Computed values

Calculations on the aqueous cleavage of the Si-O bond of SiF3-OSi(OH)F2 (a cluster model of SiO2) by HF2⁻ (3 further explicit waters, etchant at 1 mol/L, associative path) with ωB97M-V/SMD//B3LYP-D4 (remark: this method missed its lab check) yield an activation free energy at 25 °C (largest rise from the reactants or any earlier minimum) of 13.2 kJ mol⁻¹ and a lg(k/s⁻¹) per bond from Eyring theory at 25 °C and c(etchant) = 1 mol/L of 10.5.
Calculations on Y-O bond breaking by HCl(aq) in Y2O3 modeled as an Y(OH)F(H2O)-OY(OH)2(H2O) cluster (with 3 extra waters treated explicitly, 1 mol L⁻¹ preassembled etchant, metal first coordinates the incoming group) with PBE0-D3(BJ)/SMD//B3LYP-D4 (remark: this method missed its lab check; the metal has fewer neighbors than in many solids, so may react far more easily than its film; the metal may hold too few waters; ωB97M-V's barriers on metals are below measured ones; forms with a further bridge, which can be much lower, were left out) yield an activation free energy at 25 °C (largest rise from the reactants or any earlier minimum) of 40.0 kJ mol⁻¹ and a log10 of the Eyring rate constant per bond (s⁻¹) at 25 °C and 1 M preassociated etchant of 5.8.
With PBE0-D3(BJ)/SMD//B3LYP-D4, we obtain for hydrolysis of the Ge–Si bond in the SiGe cluster model Ge(SiH3)3-SiH3 by H2O in aqueous solution (direct mechanism in pure water, no adduct, 3 extra explicit H2O) (remark: this method missed its lab check; ωB97M-V's barriers for Ge and SiGe are far above those from measured etch rates) an activation free energy at 25 °C (largest rise from the reactants or any earlier minimum) of 214.1 kJ mol⁻¹ and a log10 of the Eyring rate constant per bond (s⁻¹) in pure water at 25 °C of -24.7.
Calculations on the aqueous cleavage of the Ge-O bond of GeH2(GeH3)-OH (a cluster model of germanium) by H3PO4 (3 further explicit waters, etchant at 1 mol/L, associative path) with LC-ωPBE-D3(BJ)/SMD//B3LYP-D4 (remark: this method missed its lab check) yield an activation free energy at 25 °C (largest rise from the reactants or any earlier minimum) of 45.9 kJ mol⁻¹ and a lg(k/s⁻¹) per bond from Eyring theory at 25 °C and c(etchant) = 1 mol/L of 4.8.
With PBE0-D3(BJ)/SMD//B3LYP-D4, we obtain for aqueous Zr-O scission with the HF/H3O⁺ pair as the etchant (ZrF3-OZr(OH)3 cluster for ZrO2) (3 further explicit waters, etchant at 1 mol/L, its parts already together, a second alternative to the lowest path found, a path on which the metal first binds the new group) (remark: this method missed its lab check; the metal has fewer neighbors than in many solids, so may react far more easily than its film; the metal may hold too few waters; ωB97M-V's barriers on metals are below measured ones; forms with a further bridge, which can be much lower, were left out) an activation free energy at 25 °C (largest rise from the reactants or any earlier minimum) of 58.5 kJ mol⁻¹.
With r²SCAN-D4/SMD//B3LYP-D4, we obtain for the aqueous cleavage of the Si-O bond of Si(OH)2-O in the ring Si(OH)2O(SiH2O)2 (a cluster model of strained SiO2) by water (microsolvated by 3 additional waters, in pure water, associative channel) (remark: this method missed its lab check) an activation free energy at 25 °C (largest rise from the reactants or any earlier minimum) of 68.4 kJ mol⁻¹ and a log10 of the Eyring rate constant per bond (s⁻¹) in pure water at 25 °C of 0.8.
With LC-ωPBE-D3(BJ)/SMD//B3LYP-D4, we obtain for water-induced Si–Si bond scission in the Si(OH)3-SiH3 cluster model of silicon in aqueous solution (in pure water, 4 extra waters treated explicitly, associative pathway other than the most favorable one found) (remark: this method missed its lab check) an activation free energy at 25 °C (largest rise from the reactants or any earlier minimum) of 110.2 kJ mol⁻¹.
Calculations on HF2⁻-induced Si–H bond rupture in Si(SiH3)2(OH)-H (a molecular model of silicon) in aqueous media (associative pathway, 3 additional explicit waters, etchant concentration 1 mol/L) with ωB97M-V/SMD//B3LYP-D4 (remark: this method missed its lab check) yield an activation free energy at 25 °C (largest rise from the reactants or any earlier minimum) of 50.7 kJ mol⁻¹, a lg(k/s⁻¹) per bond from Eyring theory at 25 °C and c(etchant) = 1 mol/L of 3.9 and a log10 of the dilute-limit bimolecular TST rate constant per bond in M⁻¹ s⁻¹ at 25 °C of 3.9.
With ωB97M-V/C-PCM//B3LYP-D4, we obtain for the aqueous cleavage of the Si-O bond of SiF2-O in the ring SiF2O(SiH2O)3 (a cluster model of SiO2) by HF2⁻ (associative pathway, 3 additional explicit waters, etchant concentration 1 mol/L) (remark: this method missed its lab check) an activation free energy at 25 °C (largest rise from the reactants or any earlier minimum) of 29.5 kJ mol⁻¹ and a lg(k/s⁻¹) per bond from Eyring theory at 25 °C and c(etchant) = 1 mol/L of 7.6.
Calculations on Si-Si bond cleavage in Si(SiH3)F2-SiH3 (a cluster model of silicon) by OH⁻ in aqueous solution (associative pathway, 3 additional explicit waters, etchant concentration 1 mol/L) with r²SCAN-D4/SMD//B3LYP-D4 (remark: this method missed its lab check) yield an activation free energy at 25 °C (largest rise from the reactants or any earlier minimum) of 40.4 kJ mol⁻¹ and a lg(k/s⁻¹) per bond from Eyring theory at 25 °C and c(etchant) = 1 mol/L of 5.7.
Calculations on the wet-etch step in which aqueous F⁻ breaks the Sc-O bond of the Sc2O3 cluster model ScF2(H2O)-OSc(OH)2(H2O) (3 addl. explicit H2O, 1 M etchant, alt. path (not lowest found), ligand association at the metal first) with r²SCAN-D4/SMD//B3LYP-D4 (remark: this method missed its lab check; the metal has fewer neighbors than in many solids, so may react far more easily than its film; the metal may hold too few waters; ωB97M-V's barriers on metals are below measured ones; forms with a further bridge, which can be much lower, were left out) yield an activation free energy at 25 °C (largest rise from the reactants or any earlier minimum) of 48.5 kJ mol⁻¹.
With r²SCAN-D4/SMD//B3LYP-D4, we obtain for the rupture of the Si–N linkage of the SiF2-NH moiety in a ring-shaped silicon nitride model cluster, SiF2NH(SiH2NH)2, by HF in water (associative pathway, 3 additional explicit waters, etchant concentration 1 mol/L) (remark: this method missed its lab check; ωB97M-V's Si-N barriers are far below those from measured etch rates) an activation free energy at 25 °C (largest rise from the reactants or any earlier minimum) of 45.5 kJ mol⁻¹ and a lg(k/s⁻¹) per bond from Eyring theory at 25 °C and c(etchant) = 1 mol/L of 4.8.
Calculations on Ge–Ge bond scission by HF2⁻ in water for the germanium model cluster GeH2(GeH3)–GeH3 (adduct-free direct pathway, 1 M etchant, 3 added explicit waters) with PBE0-D3(BJ)/SMD//B3LYP-D4 (remark: this method missed its lab check; a lower path may exist; ωB97M-V's barriers for Ge and SiGe are far above those from measured etch rates) yield an activation free energy at 25 °C (largest rise from the reactants or any earlier minimum) of 152.2 kJ mol⁻¹ and a lg(k/s⁻¹) per bond from Eyring theory at 25 °C and c(etchant) = 1 mol/L of -13.9.
With ωB97M-V/C-PCM//B3LYP-D4, we obtain for Ge-Si bond breaking by HF(aq) in SiGe modeled as a Ge(GeH3)(SiH3)(OH)-SiH3 cluster (adduct-free direct pathway, 1 M etchant, 3 added explicit waters) (remark: this method missed its lab check; ωB97M-V's barriers for Ge and SiGe are far above those from measured etch rates) an activation free energy at 25 °C (largest rise from the reactants or any earlier minimum) of 166.2 kJ mol⁻¹ and a lg(k/s⁻¹) per bond from Eyring theory at 25 °C and c(etchant) = 1 mol/L of -16.3.
Calculations on the aqueous cleavage of the Ge-F bond of [GeF5-F]²⁻ by water (helped by HF) (dissociative mechanism, 3 additional explicit waters, etchant concentration 1 mol/L) with ωB97M-V/C-PCM//B3LYP-D4 (remark: this method missed its lab check; continuum solvation is poor at so high a charge) yield an activation free energy at 25 °C (largest rise from the reactants or any earlier minimum) of 88.3 kJ mol⁻¹ and a lg(k/s⁻¹) per bond from Eyring theory at 25 °C and c(etchant) = 1 mol/L of -2.7.
Calculations on the aqueous oxidation of the Ge-H bond of GeH(GeH3)(OH)-H (a cluster model of germanium) by HO2⁻ (3 further explicit waters, etchant at 1 mol/L, multistep oxidation) with ωB97M-V/C-PCM//B3LYP-D4 (remark: this method missed its lab check; probably too high, as this functional overestimates saddles with a long O-O bond; ωB97M-V's barriers for Ge and SiGe are far above those from measured etch rates) yield an activation free energy at 25 °C (largest rise from the reactants or any earlier minimum) of 109.1 kJ mol⁻¹ and a lg(k/s⁻¹) per bond from Eyring theory at 25 °C and c(etchant) = 1 mol/L of -6.3.